First-principles data

When Si in an interstitial position in ordered Ga0.125Al0.875N [Cm] (ordered alloy) is calculated with DFT-r2SCAN (remark: may be far off, from a poor partition), the Bader charge on Si for defect charge state q = +4 is 3.18 e, the Bader charge on Si for defect charge state q = +2 is 1.51 e, the Bader charge on Si for defect charge state q = 0 is 1.25 e, the Bader charge on Si for defect charge state q = -1 is -0.05 e and the Bader charge on Si for defect charge state q = -2 is -0.67 e.

When a neutral Si atom on Al's site in bare (11-20) face of AlN (cell area 1.07 nm²) is calculated with r2SCAN+rVV10 (remark: the reference has a trapped carrier, so it depends on that one's depth; charges from the smooth valence density), the Bader charge of the Si atom (in the top atomic layer) is 2.26 e, the Bader charge of the Si atom (in the second atomic layer) is 3.04 e, the Bader charge of the Si atom (in the third atomic layer) is 3.03 e and the Bader charge of the Si atom (in the fifth atomic layer) is 3.04 e.

We ran r2SCAN+rVV10 on the reaction Si (adatom) + In (top layer) → Si (top layer) + In (adatom) (incorporation of an adatom) on InN(11-20) clean surface (1.40 nm² supercell) (remark: includes a rearrangement of the surface) and found that its Bader charge of the Si atom (in the top layer) is 2.97 e.

We ran DFT-r2SCAN on Si in an interstitial position in ordered In0.125Al0.875N [Cm] (ordered alloy) and found that its Bader charge on Si for defect charge state q = +2 is 1.59 e, its Bader charge on Si for defect charge state q = -1 is -0.57 e and its Bader charge on Si for defect charge state q = -2 is -1.14 e.

We ran r2SCAN+rVV10 on Si in an interstitial position in zinc-blende InAs [F-43m] and found that its Bader charge on Si for defect charge state q = +2 is 0.49 e.

We ran r2SCAN+rVV10 on a top Si atom (originally bonded to 4 O) carrying 2 tfac (the surface has 2 H on its O atoms; tfac = trifluoroacetylacetonate) on amorphous SiO2 with 1.4 free OH per nm² (1.45 nm² supercell) (remark: a state may be metastable; another bridge of the slab opens too; one patch of a glass that a learned potential made; the site is in a strained three-membered ring; the surface is metastable, as it has a lower form) and found that its Si Bader charge is 3.36 e, its total Bader charge of the ligands is -1.69 e, its outward atomic displacement of Si is 0.23 Å, its shortest bond length between the Si atom and the surface is 1.69 Å and its number of bonds still linking the Si atom to the surface is 2.

We ran r2SCAN+rVV10 on Si on As's site in monoclinic As2Se3 [P21/c] (on the 4e site with 3 Se neighbours at a mean 2.42 Å) and found that its Bader charge on Si for defect charge state q = +1 is 2.07 e, its Bader charge on Si for defect charge state q = 0 is 1.52 e and its Bader charge on Si for defect charge state q = -1 is 1.06 e.

We ran DFT-r2SCAN on Si in an interstitial position in Ta3N5 [Cmcm] and found that its Bader charge on Si for defect charge state q = +4 is 3.16 e and its Bader charge on Si for defect charge state q = +2 is 1.97 e.

We ran DFT-r2SCAN on interstitial Si in zinc-blende GaAs [F-43m] and found that its Bader charge on Si for defect charge state q = +2 is 0.56 e.

When a Si-for-O substitution in tetragonal rutile SnO2 is calculated with DFT-r2SCAN, the Bader charge on Si for defect charge state q = +6 is 3.30 e and the Bader charge on Si for defect charge state q = +4 is 3.29 e.

When a Si-for-S substitution in 3R-MoS2 [R3m] (substitutional site 3a, coordination number 3 with Mo ligands, mean bond length at the site 2.40 Å) is calculated with r2SCAN+rVV10 (remark: this charge state isn't settled), the Bader charge on Si for defect charge state q = 0 is 0.24 e.

When a top Si atom (originally bonded to 3 N and 1 F) carrying 1 H (the surface has 1 F fewer) on β-phase Si3N4(0001) with surface densities of 6.0 nm⁻² for fluorine and 6.0 nm⁻² for NH (1.50 nm² supercell) is calculated with r2SCAN+rVV10, the Si Bader charge is 3.13 e, the outward atomic displacement of Si is 0.03 Å, the shortest bond length between the Si atom and the surface is 1.71 Å and the number of bonds still linking the Si atom to the surface is 3.

When a Si-for-S substitution in 2H-WS2 [P63/mmc] is calculated with r2SCAN+rVV10, the Bader charge on Si for defect charge state q = -1 is 0.16 e and the Bader charge on Si for defect charge state q = -2 is 0.04 e.

When Si on Ti's site in tetragonal BaTiO3 [P4mm] is calculated with DFT-r2SCAN (remark: the perfect host is probably unstable at 0 K), the Bader charge on Si for defect charge state q = +2 is 3.32 e and the Bader charge on Si for defect charge state q = 0 is 3.27 e.

We ran r2SCAN+rVV10 on Si on Cd's site in wurtzite CdS [P63mc] and found that its Bader charge on Si for defect charge state q = +2 is 2.66 e.

When a Si-for-Ti substitution in rutile (TiO2) is calculated with DFT-r2SCAN, the Bader charge on Si for defect charge state q = +2 is 3.34 e and the Bader charge on Si for defect charge state q = 0 is 3.32 e.

We ran DFT-HSE06 on Si occupying one Mo lattice site in an a-Al2O3 stack with Mo(110) top and bottom electrodes and excess O at an areal density of 6.2 nm⁻² (topmost electrode plane facing the oxide at interface 1, 6 Mo + 3 O ligands, Ns = 8.9×10¹³ cm⁻²) (remark: one site in one model) and found that its Bader charge on Si is -0.28 e.

When a Si-for-Zr substitution in ordered Hf0.5Zr0.5O2 [Cmmm] is calculated with DFT-r2SCAN (remark: this charge state isn't settled), the Bader charge on Si for defect charge state q = -1 is 3.25 e.

We ran LAK on Si on Ru's site in a stack of amorphous HfO2 between Ru(0001) electrodes (topmost electrode plane facing the oxide at interface 1, 1 Hf + 9 Ru ligands, Ns = 10.5×10¹³ cm⁻²) (remark: one site in one model) and found that its Bader charge on Si is -0.09 e.

When a Si-for-O substitution in monoclinic HfO2 (4e Wyckoff site with mixed coordination by hafnium (3) and oxygen (1), ⟨d⟩ = 2.19 Å over all neighbours) is calculated with DFT-r2SCAN, the Bader charge on Si for defect charge state q = +6 is 3.29 e, the Bader charge on Si for defect charge state q = +4 is 1.93 e, the Bader charge on Si for defect charge state q = +2 is 0.74 e, the Bader charge on Si for defect charge state q = 0 is -0.32 e, the Bader charge on Si for defect charge state q = -2 is -1.41 e and the Bader charge on Si for defect charge state q = -3 is -1.48 e.

We ran DFT-r2SCAN on Si on O's site in monoclinic ZrO2 [P21/c] (on the 4e site with 3 Zr + 1 O neighbours at a mean 2.21 Å) (remark: this charge state isn't settled) and found that its Bader charge on Si for defect charge state q = -4 is -1.42 e.